At the DFT (PBEsol) level, hexagonal ReCo3 (#194) (at the lattice parameters of ReIr3) (remark: doubtful) shows a DOS within ~0.2 eV of E_F of 1.223 states/eV per atom.
At the DFT (LDA) level, monoclinic ZrSeTe (#11) (P = 8 GPa) shows a DOS within ~0.2 eV of E_F of 0.288 states/eV per atom.
At the DFT (r2SCAN) level, orthorhombic dicalcium cuprate (#71) (P = 10 GPa) shows a DOS within ~0.2 eV of E_F of 0.110 states/eV per atom.
According to hybrid DFT (HSE06), orthorhombic Hf4CN3 (#65) has a DOS within ~0.2 eV of E_F of 0.216 states/eV per atom.